| crystal | space group | theory | result |
|---|---|---|---|
| monoclinic nickel palladium telluride (Ni2PdTe2) | C2/c, No. 15 | r2SCAN | states at Fermi level with spin-orbit coupling 0.65 per eV per atom |
| Ta2CSb2 | R-3m | r²SCAN+rVV10 | states at Fermi level with spin-orbit coupling 0.43 per eV per atom |
| LaAu3Te3 | R-3 | r²SCAN+rVV10 | states at Fermi level with spin-orbit coupling 0.02 per eV per atom |
| tetragonal HfMn2Pt5 intermetallic | I4/mmm, No. 139 | r2SCAN | states at Fermi level with spin-orbit coupling 0.32 per eV per atom; cohesive energy with spin-orbit coupling 5.67 eV/atom |
| monoclinic SnSc6Si2Se3 | C2/m, No. 12 | r2SCAN | states at Fermi level with spin-orbit coupling 0.23 per eV per atom |
| rhombohedral Sn3NaSbTe5 | R3m, No. 160 | r²SCAN+rVV10 | states at Fermi level with spin-orbit coupling 0.008 per eV per atom |
| Zr5Te8 | C2/m | r²SCAN+rVV10 | states at Fermi level with spin-orbit coupling 0.44 per eV per atom |
| tetragonal VIr3Al2 intermetallic | P4/mmm, No. 123 | r2SCAN | states at Fermi level with spin-orbit coupling 0.29 per eV per atom; cohesive energy with spin-orbit coupling 6.02 eV/atom |
| monoclinic Sr8IrGa2 intermetallic | C2/m, No. 12 | r2SCAN | states at Fermi level with spin-orbit coupling 0.85 per eV per atom |
| orthorhombic Mg6Rh5Bi intermetallic | Immm, No. 71 | r2SCAN | states at Fermi level with spin-orbit coupling 0.31 per eV per atom |
| cubic cesium strontium neptunium oxide (Cs2SrNpO6) | Fm-3m, No. 225 | r2SCAN | states at Fermi level with spin-orbit coupling 0.79 per eV per atom |
| rhombohedral ScYSbSe | R3m, No. 160 | r²SCAN+rVV10 | states at Fermi level with spin-orbit coupling 0.46 per eV per atom |
| cubic Co2HfIn intermetallic | Fm-3m, No. 225 | r2SCAN | states at Fermi level with spin-orbit coupling 0.27 per eV per atom |
| monoclinic U4Pt11Ga20 intermetallic | C2/m, No. 12 | r2SCAN | states at Fermi level with spin-orbit coupling 0.46 per eV per atom |
| cubic Y4MgAu intermetallic | F-43m, No. 216 | r2SCAN | states at Fermi level with spin-orbit coupling 1.07 per eV per atom |
| Ti5IrPd4 | P4/mmm | r2SCAN | states at Fermi level with spin-orbit coupling 0.86 per eV per atom |
| hexagonal CePdSn intermetallic | P-62m, No. 189 | r2SCAN | states at Fermi level with spin-orbit coupling 0.39 per eV per atom |
| tetragonal copper nickel plutonium oxide (CuNiPuO6) | P42nm, No. 102 | r²SCAN+U | states at Fermi level with spin-orbit coupling 0.12 per eV per atom |
| monoclinic Rh5Ir2Pt5 intermetallic | C2/m, No. 12 | r2SCAN | states at Fermi level with spin-orbit coupling 1.41 per eV per atom; cohesive energy with spin-orbit coupling 5.40 eV/atom |
| orthorhombic SrCo2Sn8 intermetallic | Cccm, No. 66 | r2SCAN | states at Fermi level with spin-orbit coupling 0.45 per eV per atom |
| tetragonal barium platinum copper antimonide (Ba2Pt3CuSb4) | P-4m2, No. 115 | r2SCAN | states at Fermi level with spin-orbit coupling 0.47 per eV per atom |
| tetragonal Ba2SbTe5 | I4mm, No. 107 | r²SCAN+rVV10 | states at Fermi level with spin-orbit coupling 0.26 per eV per atom |
| orthorhombic Th4CSe3 | Cmmm, No. 65 | r2SCAN | states at Fermi level with spin-orbit coupling 0.65 per eV per atom |
| monoclinic radium calcium protactinium oxide (Ra2CaPaO6) | C2/m, No. 12 | r2SCAN | states at Fermi level with spin-orbit coupling 0.74 per eV per atom |